Simulation summary

Q: What does r²SCAN+U+rVV10 give for trigonal molybdenum(III) chloride (space group P3̄1c, No. 163) (for T = 600 K)?
A: The median velocity of phonons carrying heat along the worst-conducting direction is 1.2 km/s and the median relaxation time of heat-carrying phonons along the lowest-κ direction is 5.9 ps.

Q: What does DFT-r2SCAN give for triclinic Au₃ScO₆ (space group P1̄, No. 2) (for T = 300 K)?
A: The median speed of the phonons responsible for heat conduction along the easiest heat-flow direction is 2.5 km/s and the median phonon lifetime (heat-carrying modes, κ_max direction) is 15 ps.

Q: What does DFT-r2SCAN give for trigonal AgMgIrF₆ (space group P3̄1c, No. 163) (for T = 600 K)?
A: The median speed of the phonons responsible for heat conduction along the easiest heat-flow direction is 1.3 km/s and the median phonon lifetime (heat-carrying modes, κ_max direction) is 2.2 ps.

Task: estimate the r²SCAN+U result for monoclinic CaMnSi₂O₆ (space group C2/c, No. 15) (for T = 600 K).
Answer: median velocity of phonons carrying heat along the worst-conducting direction 2.5 km/s and median relaxation time of heat-carrying phonons along the lowest-κ direction 2.6 ps

Q: What does DFT-r2SCAN give for monoclinic barium iodate (space group C2/c, No. 15) (for T = 300 K)?
A: The median velocity of phonons carrying heat along the worst-conducting direction is 1.1 km/s and the median relaxation time of heat-carrying phonons along the lowest-κ direction is 5.4 ps.

Q: What does DFT-r2SCAN give for monoclinic CuV(PO₄)₂ (space group P2₁/m, No. 11) (for T = 300 K)?
A: The median speed of the phonons responsible for heat conduction along the easiest heat-flow direction is 2.8 km/s and the median phonon lifetime (heat-carrying modes, κ_max direction) is 19 ps.

Task: estimate the DFT-r2SCAN result for tetragonal BaPb₂BrF₅ (space group P4/nmm, No. 129) (for T = 300 K).
Answer: median speed of the phonons responsible for heat conduction along the easiest heat-flow direction 1.3 km/s and median phonon lifetime (heat-carrying modes, κ_max direction) 4.1 ps

Task: estimate the r²SCAN+U result for monoclinic Fe(PO₄)F (space group C2/c, No. 15) (for T = 300 K).
Answer: median velocity of phonons carrying heat along the worst-conducting direction 1.7 km/s and median relaxation time of heat-carrying phonons along the lowest-κ direction 2.9 ps

Task: estimate the DFT-r2SCAN result for monoclinic LiAg₃Ru₂O₆ (space group C2/m, No. 12) (for T = 600 K).
Answer: median velocity of phonons carrying heat along the worst-conducting direction 1.7 km/s and median relaxation time of heat-carrying phonons along the lowest-κ direction 5.6 ps

Task: estimate the r²SCAN+rVV10 result for orthorhombic CsLaZnTe₃ (space group Cmcm, No. 63) (for T = 300 K).
Answer: median speed of the phonons responsible for heat conduction along the easiest heat-flow direction 1.2 km/s and median phonon lifetime (heat-carrying modes, κ_max direction) 9.5 ps

Task: estimate the r²SCAN+rVV10 result for tetragonal thorium nitride bromide (space group P4/nmm, No. 129) (for T = 300 K).
Answer: median speed of the phonons responsible for heat conduction along the easiest heat-flow direction 2.0 km/s and median phonon lifetime (heat-carrying modes, κ_max direction) 11 ps

Q: What does DFT-r2SCAN give for orthorhombic Nd₄O₄Se₃ (space group Amm2, No. 38) (for T = 600 K)?
A: The median speed of the phonons responsible for heat conduction along the easiest heat-flow direction is 1.6 km/s and the median phonon lifetime (heat-carrying modes, κ_max direction) is 3.7 ps.

Task: estimate the DFT-r2SCAN result for orthorhombic SrDy₂S₄ (space group Pnma, No. 62) (for T = 600 K).
Answer: median velocity of phonons carrying heat along the worst-conducting direction 1.6 km/s and median relaxation time of heat-carrying phonons along the lowest-κ direction 6.9 ps

Q: What does r²SCAN+rVV10 give for hexagonal molybdenum(IV) telluride (for T = 300 K)?
A: The median velocity of phonons carrying heat along the worst-conducting direction is 0.99 km/s and the median relaxation time of heat-carrying phonons along the lowest-κ direction is 93 ps.

Task: estimate the DFT-r2SCAN result for rhombohedral NaErSe₂ (space group R3̄m, No. 166) (for T = 300 K).
Answer: median velocity of phonons carrying heat along the worst-conducting direction 1.1 km/s and median relaxation time of heat-carrying phonons along the lowest-κ direction 11 ps

Q: What does r²SCAN+rVV10 give for orthorhombic CoCrSe₂ (space group Pmm2, No. 25) (for T = 600 K)?
A: The median velocity of phonons carrying heat along the worst-conducting direction is 1.1 km/s and the median relaxation time of heat-carrying phonons along the lowest-κ direction is 25 ps.

Task: estimate the DFT-r2SCAN result for MgB2C2 (space group Cmce) (at 300 K).
Answer: median velocity of phonons carrying heat along the worst-conducting direction 5.5 km/s and median relaxation time of heat-carrying phonons along the lowest-κ direction 8.6 ps

Task: estimate the r²SCAN+rVV10 result for CaSn2Te3 (space group Immm) (at 300 K).
Answer: median speed of the phonons responsible for heat conduction along the easiest heat-flow direction 1.4 km/s and median phonon lifetime (heat-carrying modes, κ_max direction) 2.3 ps

Task: estimate the DFT-r2SCAN result for trigonal AgWSbO₆ (space group P3̄1c, No. 163) (for T = 600 K).
Answer: median speed of the phonons responsible for heat conduction along the easiest heat-flow direction 1.9 km/s and median phonon lifetime (heat-carrying modes, κ_max direction) 1.7 ps

Q: What does r²SCAN+rVV10 give for Mg2Cd3TeS4 (space group I-4m2) (at 300 K)?
A: The median velocity of phonons carrying heat along the worst-conducting direction is 1.7 km/s and the median relaxation time of heat-carrying phonons along the lowest-κ direction is 150 ps.

Task: estimate the DFT-r2SCAN result for Cs2AlP3O10 (space group P21/c) (at 300 K).
Answer: median velocity of phonons carrying heat along the worst-conducting direction 1.3 km/s and median relaxation time of heat-carrying phonons along the lowest-κ direction 7.8 ps

Task: estimate the r²SCAN+U result for Cr2VO5 (space group I41/amd) (at 600 K).
Answer: median velocity of phonons carrying heat along the worst-conducting direction 2.8 km/s and median relaxation time of heat-carrying phonons along the lowest-κ direction 5.5 ps

Q: What does r²SCAN+rVV10 give for trigonal Cr₂SeS₃ (space group P3m1, No. 156) (for T = 600 K)?
A: The median speed of the phonons responsible for heat conduction along the easiest heat-flow direction is 2.9 km/s and the median phonon lifetime (heat-carrying modes, κ_max direction) is 9.1 ps.

Q: What does r²SCAN+rVV10 give for monoclinic InSbS (space group Cm, No. 8) (for T = 300 K)?
A: The median velocity of phonons carrying heat along the worst-conducting direction is 1.1 km/s and the median relaxation time of heat-carrying phonons along the lowest-κ direction is 47 ps.

Q: What does DFT-r2SCAN give for LiCuVO4 (space group Imma) (at 300 K)?
A: The median speed of the phonons responsible for heat conduction along the easiest heat-flow direction is 2.9 km/s and the median phonon lifetime (heat-carrying modes, κ_max direction) is 3.4 ps.

Q: What does r²SCAN+rVV10 give for orthorhombic iron monosulfide (space group Cmme, No. 67) (for T = 300 K)?
A: The median velocity of phonons carrying heat along the worst-conducting direction is 1.3 km/s and the median relaxation time of heat-carrying phonons along the lowest-κ direction is 52 ps.

Q: What does DFT-r2SCAN give for ZnAlON (space group Pca21) (at 600 K)?
A: The median velocity of phonons carrying heat along the worst-conducting direction is 2.6 km/s and the median relaxation time of heat-carrying phonons along the lowest-κ direction is 31 ps.

Task: estimate the DFT-r2SCAN result for SrSi(BO3)2 (space group R-3) (at 300 K).
Answer: median velocity of phonons carrying heat along the worst-conducting direction 3.1 km/s and median relaxation time of heat-carrying phonons along the lowest-κ direction 19 ps

Q: What does r²SCAN+U+rVV10 give for O1-cobalt(IV) oxide (space group P3̄m1, No. 164) (for T = 300 K)?
A: The median velocity of phonons carrying heat along the worst-conducting direction is 1.4 km/s and the median relaxation time of heat-carrying phonons along the lowest-κ direction is 39 ps.

Task: estimate the r²SCAN+rVV10 result for monoclinic FeNbS₅ (space group P2₁/m, No. 11) (for T = 600 K).
Answer: median velocity of phonons carrying heat along the worst-conducting direction 1.4 km/s and median relaxation time of heat-carrying phonons along the lowest-κ direction 13 ps

Task: estimate the r²SCAN+rVV10 result for monoclinic PdGeS₃ (space group C2/m, No. 12) (for T = 600 K).
Answer: median speed of the phonons responsible for heat conduction along the easiest heat-flow direction 2.8 km/s and median phonon lifetime (heat-carrying modes, κ_max direction) 9.7 ps

Task: estimate the r²SCAN+U result for orthorhombic sodium manganese(III) oxide (space group Pmmn, No. 59) (for T = 300 K).
Answer: median velocity of phonons carrying heat along the worst-conducting direction 3.1 km/s and median relaxation time of heat-carrying phonons along the lowest-κ direction 11 ps